{"formula": "NaLiMn2Cl6", "sg": "R3", "xc": "r2SCAN+rVV10", "E_form [eV/atom]": -1.9}
{"formula": "NbVMo₂Pt₈", "sg": "Fmmm", "xc": "r2SCAN-L", "E_form [eV/atom]": -0.5}
{"formula": "ordered Cd₀.₇₅Hg₀.₂₅Se₀.₅S₀.₅", "sg": "Amm2", "xc": "vdW-DF3-opt1", "remark": "doubtful: it includes the strain energy of another functional's geometry", "E_form [eV/atom]": -0.5}
{"formula": "ordered AlP₀.₆Sb₀.₄", "sg": "Imm2", "xc": "DFT-LDA", "remark": "doubtful: it includes the strain energy of another functional's geometry", "E_form [eV/atom]": -0.4}
{"formula": "SrNb2O6", "sg": "P21/c", "xc": "HSE06 hybrid DFT", "E_form [eV/atom]": -3.0}
{"formula": "Pd₅Sn", "sg": "Cmmm", "xc": "r2SCAN+SOC", "remark": "doubtful: it includes the strain energy of another functional's geometry", "E_form [eV/atom]": -0.4}
{"formula": "Bi₂PbSnO₆", "sg": "R3", "xc": "HSE06 hybrid DFT", "remark": "doubtful: it includes the strain energy of another functional's geometry", "E_form [eV/atom]": -1.2}
{"formula": "SrCa3Pd4Cu2Ge6", "sg": "Cm", "xc": "vdW-DF2", "remark": "doubtful: it includes the strain energy of another functional's geometry", "E_form [eV/atom]": -0.5}
{"formula": "silver antimony telluride", "sg": "Fd3̄m", "xc": "HSE06 hybrid DFT", "remark": "doubtful: it includes the strain energy of another functional's geometry", "E_form [eV/atom]": -0.1, "measured": "AgSbTe2 (Fm-3m): formation enthalpy -44.5 kJ/mol (298 K, EMF)"}
{"formula": "Pt₇Ga₂Sn", "sg": "I4/mmm", "xc": "HSE06 hybrid DFT", "remark": "doubtful: it includes the strain energy of another functional's geometry", "E_form [eV/atom]": -0.6}
{"formula": "Cs2CaCl2I2", "sg": "I4/mmm", "xc": "GAM", "remark": "doubtful: it includes the strain energy of another functional's geometry", "E_form [eV/atom]": -1.9}
{"formula": "Li8SrCaBi4", "sg": "P2/m", "xc": "DFT (PBEsol)", "E_form [eV/atom]": -0.7}
{"formula": "Ti12Al6C5N", "sg": "P-31m", "xc": "DFT-LDA", "remark": "doubtful: it includes the strain energy of another functional's geometry", "E_form [eV/atom]": -0.9}
{"formula": "HfGeS", "sg": "P4/nmm", "xc": "DFT (PBEsol)", "E_form [eV/atom]": -1.2}
{"formula": "ZrTa₃Al₂C₂", "sg": "P3m1", "xc": "HSE06 hybrid DFT", "remark": "doubtful: it includes the strain energy of another functional's geometry", "E_form [eV/atom]": -0.7}
{"formula": "ordered MgZr₀.₅Ti₀.₅O₃", "sg": "P2₁/c", "xc": "MACE-MPA-0 (machine-learned potential)", "E_form [eV/atom]": -3.1}